DFT results

compound & space group & case & method & remark & result \\
\hline
ZrSiO4 & I41/amd & Al on Si's site, net spin 1 μB at charge 0 and 0 μB at charge -1 & HISS & the same atoms are lower as another defect; from an extrapolated curve; such values missed their lab check & ΔE_rel at q = 0, initial geometry q = -1 1.44 eV; Huang–Rhys factor S for relaxation in charge state 0 from the geometry of charge state -1 34 \\
cubic dysprosium oxide & Ia-3, no. 206 & Si substituting for O (Si(O)), for atomic reservoirs at Δμ(Si) = 0 eV and Δμ(O) = 0 eV, zero being the pure element & r2SCAN with HSE06 band edges & the guest's 4f shell is frozen; not checked against measurements & formation energy in the +3 charge state with the Fermi level at the valence band maximum -1.72 eV \\
oxygen-modified β-Si3N4(10-10) (formerly bare, 2 N substituted by 3 O, 3.0 per nm²) & - & recoil ejection of SiO from the surface, SiO (bridging ligands included) kicked normal to and out of the surface, 1 Si-N, 2 Si-O and 1 O-Si bonds to the surface, Si lying 1.04 Å below the top atom, 1.32 nm² lateral cell, 0 K & r2SCAN molecular dynamics & not checked against measurements & estimated asymptotic outward kinetic energy of SiO for an initial recoil energy of 20.83 eV 0.32 eV; estimated asymptotic outward kinetic energy of SiO for an initial recoil energy of 21.98 eV 1.00 eV \\
overall reaction 5 MoI4(g) + 3 SiCl4(g) + 6 H2(g) ⟶ Mo5Si3(s) + 10 I2(g) + 12 HCl(g) & - & - & ωB97M(2) with measured sublimation enthalpies and rev-vdW-DF2's formation energy of the solid & the same calculation in ωB97M-V missed its lab check & 298 K reaction enthalpy 9.53 eV \\
PtAl2 & Fm-3m & In on Pt's site & RPBE on r2SCAN geometries & not checked against measurements & dissolution energy of In with elemental bulk In and Pt as reference states 3.20 eV \\
hexagonal lanthanum oxide & - & Zr substituting for La paired with Si substituting for La (Zr(La)–Si(La)), charge +2, C1 but nearly Cs symmetry, local vibrational mode: the 2nd highest of 4 found about its light atoms & RPBE at r2SCAN's lattice & its lab check passed, but had no case like this & harmonic vibrational wavenumber 805 cm⁻¹ \\
reaction Zr(N(CH3)2)2(Cp)* → Zr(N(CH3)2)(Cp)* + N(CH3)2* on Al-terminated D023-ZrAl3(110) & - & - & rev-vdW-DF2 & this method puts whole depositions too far uphill & reaction energy E_rxn, non-interacting separate adsorbates -0.78 eV \\
a-In–Ga–Zn–O with cation ratio In:Ga:Zn = 3:1:1 & - & O atom (of a hydroxyl; neighbours Zn at 2.05 Å (which has 5 O), In at 2.21 Å (5 O), In at 2.50 Å (7 O); H at 0.979 Å; 0.98 Å from the defect) at interstitial H (charge -1; as a hydroxyl; nearest metals Zn at 2.6 Å, In at 2.9 Å, In at 2.9 Å, Ga at 3.0 Å and In at 3.1 Å) & r²SCAN & not checked against measurements; a learned potential made the glass; it may ionize in a larger cell; metals trap two of the electrons, and in HSE06 such forms are almost never as stable as charge +1; without the cell's charged background, about 0.2 eV higher per unit of positive charge; with the core hole its sign may differ & initial-state O 1s core-level binding energy shift relative to the O average in the defect-free film -0.32 eV; initial-state contribution to the O 1s binding energy shift, referenced to the same atom with no defect present -0.49 eV \\